Calculated properties

DFT-HSE06 gives Fe7Mn in I4/mmm, #139 a magnetic moment of 2.85 μB per atom.
DFT-PBEsol gives Ni_{Mg} in zinc-blende MgSe (1-in-27 replacement) a substitutional energy of 3.32 eV.
MACE-MPA-0 (machine-learned potential) predicts that In_{Mg} (site 2 of 2) in Mg2O8Sn5Zn in Pmm2, #25 (1-in-4 replacement) (remark: doubtful: it includes the strain energy of another functional's geometry) has a substitutional energy of 2.65 eV.
r2SCAN+D4 predicts that Cu_{Cd} (site 2 of 2) in Cd2HgMg3S6 in Cm, #8 (1-in-6 replacement) (remark: doubtful: it includes the strain energy of another functional's geometry) has a substitutional energy of 1.87 eV.